Relaxed structures from a DFT study of a Ga vacancy near the interface of HfO2 on GaN(0001)

They can include metastable forms and reference structures, such as a clean host or a free molecule. Learned potentials proposed many of the starting structures, and made any amorphous part.

A periodic cell (Ga74H4Hf36N75O73, charge +3), relaxed in r2SCAN:
262
Lattice="11.4785 0 0 -0.4415 11.47 0 0.3635 -0.1144 23.3649" pbc="T T T"
N 6.718 0.426 0.078
N 8.951 2.616 0.116
N 5.773 3.389 0.112
N 2.572 3.978 0.114
N 4.893 6.384 0.118
N 1.833 7.029 0.109
N 10.249 7.881 0.091
N 0.997 10.261 0.101
N 0.558 1.609 0.234
N 10.984 4.736 0.188
N 6.997 8.64 0.203
N 4.157 9.352 0.229
N 8.01 5.643 0.273
N 9.326 10.933 0.313
N 3.67 0.982 0.375
Ga 4.362 4.583 0.712
Ga 0.556 8.432 0.675
Ga 8.822 9.084 0.705
Ga 8.484 0.853 0.779
Ga 10.73 2.925 0.834
Ga 7.542 3.799 0.788
Ga 1.274 5.276 0.783
Ga 9.831 6.13 0.819
Ga 5.841 10.092 0.81
Ga 2.789 10.605 0.759
Ga 5.393 1.634 0.869
Ga 2.254 2.212 0.894
Ga 6.623 6.863 0.934
Ga 3.543 7.6 0.851
Ga -0.345 11.381 0.974
N 4.442 4.578 2.717
N 0.517 8.4 2.685
N 8.89 9.143 2.714
N 8.469 0.768 2.751
N 5.381 1.541 2.808
N 2.271 2.254 2.836
N 10.678 3.014 2.806
N 7.574 3.823 2.764
N 1.364 5.316 2.751
N 9.782 6.11 2.781
N 6.67 6.867 2.84
N 3.575 7.616 2.793
N 5.828 9.97 2.778
N 2.728 10.662 2.757
N -0.374 11.417 2.876
Ga 6.714 0.27 3.421
Ga 3.614 0.97 3.406
Ga 8.898 2.54 3.412
Ga 5.795 3.342 3.394
Ga 2.697 4.057 3.4
Ga 11.092 4.815 3.412
Ga 8.021 5.598 3.427
Ga 4.886 6.344 3.429
Ga 1.798 7.109 3.391
Ga 10.235 7.904 3.375
Ga 7.143 8.67 3.403
Ga 4.06 9.399 3.395
Ga 0.979 10.138 3.42
Ga 9.309 10.918 3.409
Ga 0.506 1.746 3.463
N 5.809 3.301 5.349
N 5.044 6.238 5.316
N 1.635 7.061 5.294
N 10.218 7.896 5.349
N 4.101 9.576 5.292
N 6.721 0.253 5.366
N 3.599 0.991 5.357
N 0.496 1.762 5.402
N 8.903 2.535 5.373
N 2.705 4.055 5.361
N 11.088 4.814 5.374
N 8.031 5.598 5.378
N 7.151 8.658 5.362
N 0.95 10.166 5.376
N 9.33 10.935 5.364
Ga 11.536 -0.029 6.008
Ga 8.474 0.747 6.025
Ga 5.37 1.503 5.975
Ga 2.267 2.266 5.995
Ga 10.662 3.04 6.046
Ga 7.576 3.812 6
Ga 4.46 4.577 6.003
Ga 1.394 5.33 6.028
Ga 9.796 6.118 6.021
Ga 6.682 6.895 6.019
Ga 0.513 8.399 6.036
Ga 8.901 9.169 6.035
Ga 5.822 9.92 6.012
Ga 2.712 10.656 6.009
N 5.387 1.486 7.909
N 2.278 2.269 7.931
N 7.59 3.798 7.946
N 4.49 4.558 7.934
N 2.715 10.679 7.946
N 11.539 -0.017 7.957
N 8.475 0.724 7.971
N 10.674 3.045 8.009
N 1.381 5.326 7.979
N 9.786 6.105 7.976
N 6.693 6.877 7.968
N 0.484 8.386 7.981
N 8.897 9.16 7.985
N 5.816 9.914 7.951
N 3.587 7.622 8.179
Ga 3.62 1.004 8.546
Ga 5.814 3.266 8.536
Ga 6.701 0.218 8.595
Ga 0.533 1.749 8.614
Ga 8.898 2.503 8.596
Ga 2.729 4.044 8.562
Ga 8.014 5.591 8.589
Ga 4.931 6.334 8.574
Ga 1.803 7.112 8.614
Ga 7.134 8.663 8.647
Ga 4.055 9.424 8.585
Ga 0.94 10.182 8.582
Ga 11.095 4.842 8.653
Ga 10.194 7.882 8.662
Ga 9.358 10.93 8.659
N 6.702 0.203 10.535
N 3.642 1.011 10.463
N 5.814 3.252 10.456
N 2.761 4.035 10.49
N 7.978 5.584 10.532
N 0.931 10.197 10.508
N 0.563 1.764 10.581
N 8.892 2.48 10.559
N 4.885 6.349 10.558
N 1.782 7.111 10.606
N 10.177 7.879 10.614
N 7.117 8.679 10.594
N 4.031 9.426 10.554
N 9.376 10.933 10.618
N 11.098 4.854 10.657
Ga 2.367 2.265 11.145
Ga 10.67 3.027 11.091
Ga 7.547 3.78 11.058
Ga 4.522 4.519 11.131
Ga 0.458 8.45 11.138
Ga 2.702 10.723 11.091
Ga 8.442 0.67 11.19
Ga 5.394 1.493 11.166
Ga 1.46 5.269 11.153
Ga 6.678 6.895 11.152
Ga 3.559 7.656 11.185
Ga 11.577 -0.02 11.275
Ga 9.697 6.117 11.311
Ga 5.778 9.945 11.279
Ga 8.88 9.161 11.366
O 10.593 2.804 12.939
O 7.506 3.659 12.916
O 4.817 4.22 12.947
H 8.844 9.241 12.914
O 2.491 11.04 12.864
O 5.368 1.29 12.964
O 2.504 2.399 13.033
O 2.064 5.259 12.951
O 6.399 6.884 12.983
O 0.62 8.627 13.003
O 0.326 0.084 13.141
O 8.299 0.608 13.105
O 9.218 6.225 13.075
O 3.385 7.86 13.068
O 5.608 9.922 13.125
Hf 8.813 2.467 13.912
Hf 1.531 7.04 13.893
Hf 0.693 1.935 13.999
Hf 6.478 5.086 14.099
Hf 3.921 0.824 14.17
Hf 5.129 8.036 14.181
Hf 3.349 4.335 14.343
Hf 1.227 10.196 14.339
O 4.708 6.014 14.605
O 11.434 5.976 14.678
Hf 6.888 11.093 14.658
O 6.817 9.01 14.946
Hf 9.428 6.19 15.014
O 8.9 4.113 15.058
O 1.89 0.814 15.166
O 1.48 3.409 15.217
O 3.087 10.436 15.153
O 10.456 1.853 15.378
O 3.985 2.539 15.449
O 2.418 5.909 15.432
O 5.559 0.392 15.549
O 7.754 1.696 15.532
O 1.447 8.276 15.48
O 7.425 6.348 15.578
O 6.039 4.095 15.784
O -0.147 10.172 15.803
O 8.552 10.717 15.874
O 4.296 8.362 16.103
O 9.699 7.943 16.224
Hf 0.69 4.952 16.333
Hf 7.827 8.817 16.634
Hf 10.702 0.177 16.68
Hf 6.007 2.219 16.705
O 9.97 5.26 16.848
Hf 4.188 10.378 16.843
Hf 9.354 3.135 16.907
Hf 2.526 2.2 17.02
Hf 2.982 7.124 17.005
O 6.242 10.168 17.104
Hf 0 8.593 17.163
O 4.65 5.854 17.306
O 2.417 4.333 17.373
Hf 6.686 5.455 17.416
O 0.72 6.598 17.521
O 0.836 1.23 17.553
O 7.533 3.435 17.598
O 3.545 0.5 17.698
O 11.362 3.647 17.665
O 2.076 8.904 17.849
O 6.904 7.495 17.91
O 9.802 1.435 18.051
O 4.42 2.814 18.099
O 10.659 10.201 18.2
O 6.11 0.914 18.36
O 8.217 9.563 18.644
Hf 3.827 4.711 18.788
O 8.415 5.765 18.821
O 4.442 9.818 18.834
Hf 10.393 5.584 18.859
O 3.076 6.716 19.089
O 10.376 7.621 19.135
Hf 6.392 10.556 19.133
Hf 11.522 2.255 19.2
O 5.867 4.832 19.242
O 2.142 2.718 19.353
Hf 4.311 1.123 19.611
O 10.045 3.69 19.667
Hf 7.954 7.58 19.688
Hf 2.86 8.942 19.699
Hf 9.648 10.472 19.944
O 11.39 0.571 20.334
O 2.348 10.751 20.306
O 8.356 0.155 20.414
O 6.464 8.915 20.418
O 5.698 0.03 20.735
O 5.521 2.492 20.709
O 1.322 5.122 20.737
O 1.344 7.909 20.812
O 3.89 4.705 20.949
O 9.037 8.753 21.016
Hf 6.146 4.394 21.138
O 10.051 5.88 21.095
O 3.998 7.956 21.144
O 6.895 6.452 21.17
O 11.18 9.853 21.225
O 11.671 2.853 21.334
O 7.916 3.386 21.292
Hf 10.836 7.823 21.276
O 2.937 1.475 21.372
Hf 2.143 3.347 21.413
Hf 2.624 6.444 21.366
Hf 7.076 1.303 21.466
Hf 1.445 -0.067 21.585
Hf 9.963 3.915 21.671
Hf 5.802 8.008 22.01
H 8.268 5.761 22.645
H 3.976 0.971 22.719
H 9.787 10.825 22.665

A periodic cell (Ga74H4Hf36N75O73, charge +4, net moment 1 μB), relaxed in r2SCAN:
262
Lattice="11.4785 0 0 -0.4415 11.47 0 0.3635 -0.1144 23.3649" pbc="T T T"
N 6.691 0.511 0.058
N 5.736 3.513 0.073
N 2.53 4.082 0.076
N 1.773 7.102 0.124
N 10.208 7.948 0.068
N 0.962 10.357 0.053
N 8.909 2.722 0.162
N 10.918 4.834 0.189
N 6.972 8.73 0.176
N 4.113 9.465 0.166
N 7.973 5.728 0.3
N 4.844 6.512 0.298
N 9.286 11.032 0.262
N 3.642 1.11 0.381
N 0.471 1.804 0.505
Ga 4.321 4.658 0.671
Ga 0.491 8.514 0.668
Ga 8.793 9.171 0.671
Ga 2.763 10.726 0.74
Ga 8.447 0.952 0.792
Ga 5.38 1.747 0.85
Ga 7.487 3.901 0.822
Ga 1.203 5.338 0.797
Ga 3.453 7.773 0.829
Ga 5.804 10.169 0.801
Ga 2.271 2.356 0.931
Ga 9.782 6.217 0.853
Ga 6.655 6.981 0.938
Ga -0.401 11.443 0.92
Ga 10.603 3.119 0.987
N 4.367 4.642 2.728
N 0.452 8.495 2.668
N 8.836 9.237 2.694
N 2.68 10.773 2.724
N 11.504 0.041 2.83
N 8.431 0.865 2.751
N 5.345 1.658 2.8
N 7.506 3.927 2.8
N 1.294 5.393 2.756
N 9.702 6.203 2.816
N 3.484 7.756 2.817
N 5.796 10.079 2.758
N 2.224 2.36 2.854
N 10.605 3.117 2.901
Ga 4.809 6.444 2.948
N 6.613 6.97 2.881
Ga 1.715 7.191 3.345
Ga 4.026 9.539 3.344
Ga 6.673 0.377 3.413
Ga 3.579 1.072 3.398
Ga 5.737 3.444 3.442
Ga 2.627 4.159 3.434
Ga 10.168 8 3.378
Ga 7.094 8.786 3.413
Ga 0.939 10.232 3.392
Ga 9.267 11.008 3.397
Ga 0.454 1.833 3.474
Ga 8.82 2.632 3.46
Ga 11.018 4.92 3.458
Ga 7.949 5.691 3.493
N 1.509 7.089 5.263
N 4.107 9.746 5.257
N 6.678 0.372 5.359
N 3.573 1.075 5.351
N 0.456 1.83 5.41
N 8.824 2.628 5.412
N 5.698 3.506 5.401
N 2.652 4.142 5.384
N 10.996 4.889 5.407
N 7.859 5.733 5.448
N 10.166 7.963 5.355
N 7.103 8.746 5.374
N 0.917 10.233 5.35
N 9.294 11.008 5.356
Ga 11.503 0.033 6.005
Ga 8.442 0.824 6.031
Ga 5.33 1.623 5.982
Ga 2.235 2.32 5.998
Ga 1.294 5.339 6.034
Ga 9.701 6.194 6.042
Ga 0.44 8.483 6.023
Ga 8.876 9.238 6.042
Ga 5.846 10.049 6.013
Ga 2.66 10.758 5.994
Ga 10.604 3.097 6.055
Ga 7.503 3.911 6.053
Ga 4.322 4.704 6.151
Ga 6.606 7.078 6.189
N 4.422 6.876 6.449
N 3.821 7.434 7.628
N 5.394 1.491 7.913
N 2.288 2.249 7.934
N 5.872 9.922 7.944
N 2.746 10.635 7.919
N 11.555 -0.016 7.953
N 8.482 0.736 7.978
N 10.676 3.053 8.023
N 7.589 3.817 7.994
N 4.504 4.53 8.041
N 1.392 5.288 7.972
N 9.797 6.12 7.993
N 0.545 8.375 7.957
N 8.931 9.173 7.998
N 6.753 6.898 8.095
Ga 3.636 0.979 8.539
Ga 1.881 7.065 8.485
Ga 4.122 9.37 8.472
Ga 6.713 0.232 8.602
Ga 0.537 1.749 8.613
Ga 8.903 2.509 8.609
Ga 5.83 3.241 8.582
Ga 2.729 4.007 8.596
Ga 8.058 5.591 8.647
Ga 0.963 10.179 8.563
Ga 11.095 4.847 8.659
Ga 5.041 6.258 8.713
Ga 10.231 7.886 8.667
Ga 7.189 8.694 8.716
Ga 9.373 10.946 8.663
N 4.051 9.352 10.447
N 6.715 0.18 10.544
N 3.662 0.976 10.455
N 5.83 3.233 10.499
N 2.788 4.001 10.512
N 1.861 7.087 10.48
N 0.956 10.173 10.486
N 0.584 1.743 10.588
N 8.914 2.456 10.576
N 8.002 5.562 10.584
N 4.92 6.334 10.614
N 10.217 7.857 10.622
N 9.396 10.919 10.625
N 11.117 4.844 10.662
N 7.156 8.666 10.656
Ga 2.736 10.673 11.041
Ga 2.389 2.229 11.14
Ga 10.694 3.011 11.092
Ga 7.572 3.751 11.066
Ga 1.486 5.26 11.102
Ga 0.519 8.409 11.077
Ga 8.455 0.642 11.2
Ga 5.409 1.466 11.165
Ga 4.545 4.506 11.151
Ga 6.714 6.875 11.207
Ga 3.586 7.626 11.176
Ga 5.773 9.914 11.248
Ga 11.603 -0.052 11.256
Ga 9.722 6.101 11.334
Ga 8.932 9.15 11.396
O 2.536 10.983 12.831
O 10.623 2.773 12.945
O 7.528 3.582 12.921
O 2.058 5.199 12.911
H 8.947 9.22 12.944
O 5.371 1.313 12.963
O 2.541 2.378 13.042
O 4.861 4.307 12.992
O 6.375 6.82 13.044
O 0.687 8.555 12.953
O 0.361 0.019 13.13
O 8.313 0.565 13.135
O 9.187 6.178 13.097
O 3.425 7.755 13.057
O 5.557 9.879 13.102
Hf 8.857 2.412 13.91
Hf 1.552 6.964 13.864
Hf 0.708 1.856 13.986
Hf 3.958 0.762 14.149
Hf 6.624 5.009 14.128
Hf 5.187 8.108 14.123
Hf 3.298 4.202 14.304
Hf 1.269 10.124 14.305
O 4.741 5.901 14.637
O 11.454 5.906 14.67
Hf 6.965 11.064 14.737
O 6.903 8.985 14.908
O 8.852 4.082 15.05
Hf 9.472 6.155 15.03
O 3.131 10.361 15.12
O 1.926 0.75 15.151
O 1.479 3.326 15.22
O 10.489 1.797 15.365
O 4.008 2.493 15.433
O 2.446 5.798 15.387
O 1.508 8.197 15.443
O 5.589 0.361 15.542
O 7.821 1.646 15.581
O 7.46 6.338 15.608
O 6.112 4.034 15.782
O -0.083 10.102 15.795
O 8.614 10.654 15.906
O 4.364 8.3 16.04
O 9.733 7.895 16.222
Hf 0.701 4.879 16.34
Hf 7.844 8.715 16.633
Hf 10.762 0.106 16.675
Hf 6.022 2.168 16.709
O 9.98 5.197 16.845
Hf 4.212 10.319 16.817
Hf 9.356 3.048 16.898
Hf 3.003 7.077 16.916
Hf 2.553 2.139 17.001
O 6.288 10.138 17.046
O 4.671 5.777 17.196
Hf 0.041 8.521 17.167
O 2.42 4.249 17.368
Hf 6.718 5.391 17.419
O 0.793 6.547 17.455
O 0.868 1.182 17.56
O 7.556 3.366 17.628
O 3.579 0.436 17.675
O 11.347 3.595 17.689
O 2.128 8.861 17.784
O 6.89 7.433 17.93
O 9.837 1.373 18.046
O 4.438 2.76 18.082
O 10.682 10.137 18.186
O 6.122 0.852 18.358
O 8.225 9.472 18.63
Hf 3.842 4.686 18.755
O 8.416 5.7 18.832
O 4.504 9.688 18.774
Hf 10.387 5.497 18.874
O 3.119 6.673 18.985
O 10.5 7.532 19.098
Hf 6.413 10.485 19.1
Hf 11.546 2.184 19.215
O 5.865 4.801 19.214
O 2.163 2.662 19.361
Hf 4.328 1.059 19.586
Hf 2.927 8.788 19.628
Hf 7.9 7.493 19.735
O 10.129 3.62 19.751
Hf 9.65 10.387 19.913
O 2.431 10.649 20.187
O 11.393 0.505 20.338
O 8.364 0.072 20.393
O 6.461 8.875 20.426
O 5.7 -0.041 20.694
O 5.488 2.431 20.712
O 1.291 5.086 20.763
O 1.392 7.845 20.786
O 3.885 4.685 20.913
O 9.053 8.658 20.967
Hf 6.186 4.313 21.121
O 9.985 5.843 21.081
O 4.01 7.823 21.125
O 11.205 9.74 21.121
O 6.825 6.41 21.226
Hf 10.857 7.731 21.245
O 7.922 3.306 21.258
Hf 7.08 1.239 21.418
O 2.851 1.373 21.401
Hf 2.175 3.314 21.374
Hf 1.076 11.223 21.433
O 0.247 2.761 21.477
Hf 2.606 6.387 21.451
Hf 10.011 3.883 21.744
Hf 5.771 8.041 22.045
H 9.707 10.965 22.611
H 3.928 1.084 22.726
H 8.249 5.808 22.663

A periodic cell (Ga74H4Hf36N75O73, charge +4, net moment 1 μB), relaxed in r2SCAN:
262
Lattice="11.4785 0 0 -0.4415 11.47 0 0.3635 -0.1144 23.3649" pbc="T T T"
N 6.709 0.453 0.067
N 8.936 2.632 0.098
N 5.755 3.42 0.116
N 2.558 4 0.118
N 10.951 4.74 0.14
N 4.885 6.388 0.126
N 1.785 7.03 0.081
N 10.226 7.882 0.083
N 0.946 10.28 0.085
N 0.547 1.614 0.199
N 6.968 8.632 0.191
N 7.974 5.671 0.303
N 9.297 10.942 0.307
N 3.652 1.038 0.366
Ga 0.529 8.445 0.646
N 4.093 9.394 0.562
Ga 4.351 4.594 0.729
Ga 8.805 9.085 0.674
Ga 5.896 10.13 0.75
Ga 2.692 10.702 0.715
Ga 8.479 0.882 0.764
Ga 10.718 2.937 0.811
Ga 7.533 3.814 0.779
Ga 1.23 5.275 0.751
Ga 9.813 6.122 0.806
Ga 3.489 7.539 0.793
Ga 5.382 1.667 0.852
Ga 2.216 2.247 0.893
Ga 6.588 6.87 0.978
Ga -0.378 11.414 0.966
N 8.458 0.788 2.743
N 1.333 5.33 2.734
N 0.488 8.421 2.667
N 8.87 9.151 2.702
Ga 4.061 9.439 2.692
N 5.369 1.577 2.806
N 2.257 2.292 2.844
N 10.665 3.021 2.792
N 7.56 3.839 2.766
N 4.433 4.641 2.791
N 9.756 6.119 2.779
N 3.526 7.613 2.803
N 5.872 10.015 2.781
N 2.678 10.733 2.778
N 6.617 6.881 2.907
N -0.396 11.433 2.876
Ga 1.751 7.121 3.322
Ga 10.21 7.91 3.341
Ga 6.704 0.314 3.389
Ga 3.603 1.022 3.377
Ga 0.49 1.766 3.441
Ga 8.892 2.56 3.388
Ga 5.784 3.376 3.391
Ga 2.675 4.094 3.387
Ga 11.068 4.815 3.384
Ga 8.006 5.604 3.416
Ga 7.134 8.688 3.379
Ga 0.952 10.152 3.38
Ga 9.29 10.929 3.375
Ga 4.828 6.416 3.47
N 3.614 1.013 5.349
N 1.567 7.041 5.259
N 10.211 7.885 5.339
N 6.692 0.269 5.353
N 0.498 1.765 5.397
N 8.891 2.545 5.365
N 5.79 3.356 5.364
N 2.712 4.088 5.369
N 11.079 4.81 5.367
N 8.003 5.598 5.381
N 7.153 8.648 5.358
N 0.923 10.155 5.356
N 9.304 10.934 5.351
N 4.802 6.516 5.589
Ga 11.485 -0.005 5.995
Ga 8.491 0.782 6.015
Ga 5.374 1.546 5.986
Ga 2.252 2.312 5.987
Ga 10.652 3.041 6.03
Ga 7.573 3.809 6.009
Ga 1.36 5.293 6.013
Ga 9.792 6.101 6.008
Ga 0.471 8.399 6.02
Ga 8.949 9.16 6.023
Ga 4.446 4.553 6.06
Ga 6.789 6.894 6.069
Ga 6.131 10.023 6.088
Ga 2.474 10.903 6.059
N 4.194 7.59 6.234
N 4.012 7.562 7.499
N 11.547 -0.039 7.942
N 5.4 1.466 7.91
N 2.29 2.243 7.925
N 5.842 9.908 7.938
N 2.722 10.646 7.902
N 8.48 0.707 7.96
N 10.683 3.02 8
N 7.602 3.777 7.954
N 4.502 4.499 7.97
N 1.403 5.291 7.971
N 9.811 6.085 7.974
N 6.748 6.851 7.988
N 0.498 8.374 7.966
N 8.906 9.15 7.976
Ga 4.077 9.425 8.511
Ga 6.719 0.233 8.626
Ga 3.645 1.007 8.566
Ga 0.54 1.729 8.617
Ga 8.907 2.483 8.607
Ga 5.843 3.227 8.573
Ga 2.742 4.003 8.602
Ga 8.057 5.547 8.618
Ga 5.025 6.219 8.611
Ga 0.925 10.167 8.602
Ga 11.08 4.79 8.671
Ga 1.549 7.007 8.71
Ga 10.164 7.864 8.677
Ga 7.166 8.636 8.683
Ga 9.364 10.922 8.67
N 4.027 9.355 10.438
N 6.708 0.172 10.54
N 3.658 0.969 10.463
N 5.827 3.224 10.479
N 2.773 3.997 10.512
N 7.995 5.557 10.544
N 4.888 6.327 10.526
N 0.943 10.174 10.504
N 0.574 1.738 10.57
N 8.902 2.453 10.558
N 1.798 7.08 10.581
N 10.194 7.856 10.615
N 7.13 8.653 10.598
N 9.387 10.91 10.617
N 11.117 4.83 10.662
Ga 10.678 2.995 11.104
Ga 7.562 3.752 11.084
Ga 2.723 10.676 11.086
Ga 8.451 0.645 11.208
Ga 5.409 1.465 11.195
Ga 2.376 2.219 11.164
Ga 4.536 4.491 11.16
Ga 1.478 5.216 11.204
Ga 6.689 6.865 11.165
Ga 3.581 7.62 11.181
Ga 0.46 8.443 11.165
Ga 11.585 -0.034 11.288
Ga 9.71 6.091 11.335
Ga 5.769 9.905 11.262
Ga 8.889 9.143 11.383
O 2.512 10.998 12.85
O 10.602 2.789 12.94
O 7.523 3.65 12.93
H 8.872 9.218 12.925
O 5.387 1.253 12.982
O 2.51 2.352 13.03
O 4.826 4.209 12.963
O 2.093 5.257 12.971
O 6.401 6.87 12.976
O 3.391 7.842 13.031
O 0.63 8.604 13.003
O 0.336 0.078 13.136
O 8.31 0.597 13.104
O 9.236 6.218 13.085
O 5.582 9.881 13.088
Hf 8.822 2.455 13.94
Hf 1.546 7.032 13.926
Hf 0.704 1.937 14.02
Hf 6.494 5.089 14.113
Hf 3.919 0.811 14.175
Hf 5.133 8.029 14.178
Hf 1.225 10.193 14.35
Hf 3.408 4.349 14.399
O 4.729 6.025 14.623
O 11.452 5.967 14.677
Hf 6.879 11.091 14.657
O 6.81 9.009 14.936
Hf 9.445 6.183 15.031
O 8.898 4.107 15.074
O 1.886 0.792 15.161
O 1.505 3.413 15.214
O 3.085 10.428 15.152
O 10.457 1.857 15.384
O 7.74 1.677 15.522
O 3.987 2.522 15.462
O 2.439 5.927 15.453
O 1.445 8.285 15.491
O 5.552 0.378 15.553
O 7.442 6.344 15.58
O 6.016 4.092 15.785
O 11.32 10.164 15.799
O 8.544 10.715 15.862
O 4.29 8.361 16.105
O 9.707 7.937 16.224
Hf 0.715 4.952 16.341
Hf 7.828 8.812 16.619
Hf 10.699 0.172 16.683
Hf 6.005 2.208 16.713
O 10.008 5.255 16.846
Hf 4.186 10.37 16.846
Hf 9.368 3.144 16.931
Hf 2.525 2.199 17.049
Hf 3 7.13 17.042
O 6.24 10.156 17.101
Hf 0.007 8.596 17.175
O 4.656 5.862 17.333
O 2.444 4.346 17.373
Hf 6.688 5.451 17.424
O 0.836 1.209 17.546
O 0.735 6.597 17.545
O 7.531 3.431 17.587
O 11.4 3.629 17.648
O 3.547 0.495 17.7
O 6.906 7.492 17.898
O 2.085 8.905 17.875
O 9.798 1.434 18.048
O 4.427 2.807 18.11
O 10.666 10.203 18.199
O 6.116 0.905 18.362
O 8.225 9.555 18.629
Hf 3.849 4.698 18.796
O 8.435 5.768 18.789
O 4.442 9.828 18.841
Hf 10.423 5.595 18.86
O 3.127 6.746 19.143
O 10.359 7.637 19.125
Hf 6.397 10.547 19.125
Hf 11.523 2.256 19.191
O 5.882 4.815 19.247
O 2.146 2.692 19.33
Hf 4.302 1.098 19.62
O 10.04 3.697 19.629
Hf 7.99 7.579 19.65
Hf 2.869 8.974 19.733
Hf 9.648 10.467 19.938
O 11.366 0.578 20.33
O 2.342 10.781 20.316
O 8.356 0.141 20.401
O 6.467 8.885 20.393
O 5.704 0.013 20.738
O 5.52 2.473 20.71
O 1.334 5.122 20.669
O 1.331 7.915 20.793
O 3.893 4.7 20.953
O 9.03 8.755 21.016
Hf 6.15 4.355 21.146
O 10.051 5.886 21.071
O 6.915 6.429 21.154
O 11.176 9.863 21.224
O 11.675 2.865 21.292
O 7.917 3.374 21.275
Hf 2.621 6.448 21.315
Hf 10.829 7.832 21.276
O 3.985 8.029 21.261
Hf 7.086 1.296 21.444
O 2.944 1.493 21.368
Hf 2.142 3.353 21.404
Hf 1.411 -0.023 21.585
Hf 9.974 3.917 21.65
Hf 5.864 7.934 21.974
H 3.944 1.055 22.712
H 8.235 5.783 22.673
H 9.769 10.841 22.66
